Calculated properties

1. reaction Al(CH3CH(CH2)CH3)I2* → AlI2* + CH3CH(CH2)CH3* on Al/Cu-terminated η2-CuAl(001) (axes b < c < a): harmonic transition-state theory on rev-vdW-DF2 (remark: this method missed its lab check on barriers) log10 of the forward rate constant in s⁻¹ (200 °C) 6.2, log10 of the forward rate constant in s⁻¹ (300 °C) 7.3, log10 of the forward rate constant in s⁻¹ (400 °C) 8.0, log10 of the backward rate constant in s⁻¹ (300 °C, per site at unit coverages) 8.5, log10 of the reaction probability per collision from the gas (300 °C) 0.0
2. GaInZnO4 [R3m, No. 160], point defect Co_In, ordered cell, defect charge +1, 1 unpaired e⁻, free-carrier scattering omitted, isotropic average: HSE06 (partly with r2SCAN force constants) + T-matrix and Boltzmann transport (remark: the same calculation in r2SCAN missed its lab check on dopants that give free carriers; the defect's scattering is probably a little low; leaves out scattering by the defect's spin or reorientation; the change in the bonds probably reaches beyond the atoms calculated; the real, disordered material conducts heat much less well) threshold defect concentration (lowering the lattice thermal conductivity at 300 K by 10%) 8.4e+19 cm⁻³
3. m-HfO2(010) with TiN(001) top and bottom electrodes and 7.5 additional O atoms per nm², Ti atom (bonded to 5 N at 2.00 to 2.17 Å; 2.2 Å from the defect's centre; 4.5 Å into the electrode from the electrode's outer plane) at an N vacancy (4.4 Å into the electrode from the electrode's outer plane) in a stack: r2SCAN ΔSCF (remark: atoms' shifts narrowly missed their lab check; one small model of the interface) core-level Ti 2p3/2 binding energy (from the Fermi level, calibrated to one measured line) 455.07 eV, core-level Ti 2p binding-energy shift (relative to the mean line inside the electrode without the defect) -0.08 eV
4. amorphous Ru50Ti50 with one added Be atom, relaxed from the largest voids, site-averaged: r2SCAN (remark: not checked against measurements; a learned potential made the glass; the glass settled further at some sites) solution energy (against bulk Be) -0.08 eV, solution energy at the easiest hop's saddle (against bulk Be) 0.77 eV
5. WC [P-6m2, No. 187], freestanding 1.28 nm thick membrane with (0001) surface orientation, made, 9-atomic-layer slab, W termination on both surfaces, ordered N overlayer adsorbed on the upper one at a coverage of 6.8 atoms/nm², 300 K, current ∥ [11-20]: PBEsol + non-self-consistent spin-orbit coupling on rescaled r2SCAN geometries (remark: not checked against measurements) ballistic conductance per width (Fermi level shifted by -0.2 eV) 8.10 G₀/nm, ballistic conductance per width (Fermi level shifted by -0.1 eV) 8.05 G₀/nm, ballistic conductance per width (Fermi level shifted by +0.1 eV) 6.85 G₀/nm, ballistic conductance per width (Fermi level shifted by +0.2 eV) 6.03 G₀/nm
6. complex of Y_Mo and a nearby H adatom in unsupported monolayer 2H-MoS2: dielectric-dependent range-separated hybrid r2SCAN (remark: an unsure charge correction; such values missed their lab check) transition level above valence band (-1/-2) 2.33 eV, transition level below conduction band (-1/-2) 0.42 eV, transition level relative to the vacuum level (-1/-2) -4.33 eV
7. wurtzite AlN [P63mc], Al on N's site, net spin 3 μB at charge +1 and 2 μB at charge 0: DD-r2SCAN (remark: such values missed their lab check) emission width at 0 K (hole capture at charge 0) 0.49 eV
8. polar o-ZrO2 with 12.5% of the cations replaced by Gd and 3.12% of the O sites left vacant as compensation, film constrained in plane to the (001) net of the polar phase, biaxially strained by +2%, own lowest-energy orientation, alloy modeled by one Zr28Gd4O62 SQS: PBEsol (remark: not checked against measurements) shortest edge of the pseudocubic cell 5.041 Å, middle edge of the pseudocubic cell 5.201 Å, longest edge of the pseudocubic cell 5.384 Å
9. HfO2 [Pca21], Sr on Hf's site, net spin 1 μB at charge -1 and 0 μB at charge -2: r2SCAN (remark: one charge is never the lowest (negative U); from an extrapolated curve; such values missed their lab check) relaxation energy (charge -1, from the geometry of charge -2) 0.90 eV, Huang Rhys factor (charge -1, from the geometry of charge -2) 28
10. Mo3Si [Pm-3n, No. 223], Bi in solid solution, Δμi ≤ 0 and vacancy E_f ≥ 0 as the only bounds on the rich limits, no limits from other compounds: r2SCAN (remark: this method missed its lab check; this route is in doubt) equilibrium activation energy of diffusion by Mo vacancies, from its most stable site (Mo-rich) 6.53 eV, equilibrium activation energy of diffusion by Mo vacancies, from its most stable site (Si-rich) 4.33 eV
11. p(2×2)-O/Ir(111) (0.25 ML, fcc hollow), O atom (in C4CrO4; bonded to C; one of 3 alike) of reacted Cr(CO)6 (split into C4CrO4 (on Ir), CO2 (with O from the slab, with no bond to the surface) and CO (on Ir)), at a coverage of 0.98/nm²: PBEsol ΔSCF on r2SCAN+rVV10 geometries (remark: not checked against measurements; other products may be lower) core-level O 1s binding-energy shift (relative to O bonded to C in gaseous Cr(CO)6, after adding the adsorbate-free surface's work function) -2.11 eV
12. Co(0001) with one atom added on the surface, reaction Co(hfac)2* → Co(hfac)2(g) at the added Co atom (originally bonded to 3 Co), simulation cell with a 1.31 nm² cross-section parallel to the surface: rev-vdW-DF2//r2SCAN+rVV10 (remark: not checked against measurements; another spin state is close in energy; crowded by its periodic images) desorption energy of the etch product 3.21 eV
13. Os adatom on Ni(111): RPBE (remark: the same calculation in r2SCAN+rVV10 missed its lab check on metal adatoms) adsorption energy from the free atom (negative if bound) -4.580 eV
14. an O vacancy holding one H in amorphous In-Ga-Sn oxide (In:Ga:Sn = 4:1:1), charge +1, with H bonded to Ga at 1.71 Å, In at 1.96 Å, and 2.75 Å from the nearest O: r2SCAN (remark: a learned potential made the glass; this method's wavenumbers just missed their lab check) highest harmonic wavenumber of H 1553 cm-1, Bader charge of H -0.50 e
15. wurtzite GaN [P63mc], As on N's site next to Mn on Ga's site, charge +2, spin 1, about C3v symmetry, nucleus: Mn with 3 N at 1.80 to 1.81 Å and 1 As at 2.23 Å, part of the defect and with the most spin: PBEsol on HSE06 geometries (remark: transition-metal guests' couplings missed their lab check; the orbital term is left out, and may be large) isotropic ⁵⁵Mn hyperfine coupling a -67.8 MHz, axial ⁵⁵Mn hyperfine coupling b (A∥ = a + 2b) 41.7 MHz
16. GaF3(01-12) at its fivefold site, ligand transfer F* + AlCl3 → Cl* + AlFCl2, which hands Cl to a top Ga atom (originally bonded to 5 F), 2.01 nm² cell: r2SCAN+rVV10 (remark: this method missed its lab check on barriers; no saddle was found; the ligand ends on another atom) activation barrier (from the adsorbed state) 2.13 eV
17. BAs:C (F-43m, [C] = 1.1×10²¹ cm⁻³, 3.12% of the As sublattice), neutral dopants in a periodic supercell, undoped r2SCAN lattice parameters, without SOC: TASK on r2SCAN geometries (remark: not checked against measurements) calculated band gap of the undoped host 1.579 eV
18. HCO adsorbed on Ru(0001) precovered with 1.3 dmpd per nm², 1.59 nm² cell, dmpd: 2,4-dimethylpentadienyl: rev-vdW-DF2 (remark: this method missed its lab check on clean surfaces; an adsorbed state may be short-lived) formation energy (against CH4(g), H2O(g) and H2(g)) 1.09 eV
19. WF6 adsorbed on TiN(111) terminated by a complete F layer on the sites of the next N layer, 1.08 intact molecules per nm²: vdW-DF2 (remark: not checked against measurements; an idealized termination) adsorption energy (negative if bound) -0.42 eV
20. Si, Ni_i-Se_Si pair, +1 charge state, S = 1/2, symmetry close to Cs: HSE06 (remark: probably depends on the cell's size) net spin on all the Ni atoms 0.08 electrons, net spin on all the Se atoms 0.05 electrons, net spin on all the Si atoms 0.88 electrons
21. a single Co adatom at a close-packed step of Au(100): PBEsol (remark: the same calculation in r2SCAN+rVV10 missed its lab check on barriers) hopping barrier on the upper terrace 1.084 eV, hopping barrier along the step's foot 0.675 eV, barrier for descending the step by a hop, from its upper edge 1.295 eV, Ehrlich-Schwoebel barrier by a hop (descent saddle less terrace saddle) 0.202 eV, barrier for descending the step by exchange, from its upper edge 0.336 eV, Ehrlich-Schwoebel barrier by exchange (descent saddle less terrace saddle) -0.757 eV
22. interstitial Cl in amorphous In-Ga-Zn oxide (In:Ga:Zn = 5:1:3): HISS (remark: a learned potential made the glass; not checked against measurements; a lower hop is often missed; one hop doesn't show how mobile it is) standard deviation over sites of the lowest single-hop barrier (charge -1, Cl moves to another place) 0.86 eV
23. alpha-Al2O3 [R-3c, No. 167], vanadium at the aluminum position, charge q = 0, 2S = 2, n_def = 1×10²⁰ cm⁻³, direction-averaged: r2SCAN + T-matrix and Boltzmann transport (remark: this method missed its lab check; leaves out scattering by the defect's spin or reorientation) lattice thermal conductivity at 300 K (with only the defect's mass change) 37.2 W/(m K), lattice thermal conductivity at 300 K (with only the defect's force-constant change) 37.9 W/(m K)
24. amorphous Ta3N5, one Ar atom, at one cell's bottleneck, in a ring of 5 Ta and 5 N atoms, centred 1.58 Å from the nearest atom of the undisturbed glass, closest contact Ar to N 2.49 Å: PBE0-D3(BJ) on r2SCAN+rVV10 geometries (remark: not checked against measurements; a learned potential made the glass; bonds of the glass change; a lower path may be missing) barrier to permeation (highest point of the easiest path through the glass, relative to the free gas) 6.17 eV, barrier to diffusion (highest point of the easiest path through the glass, relative to the lowest site) 5.03 eV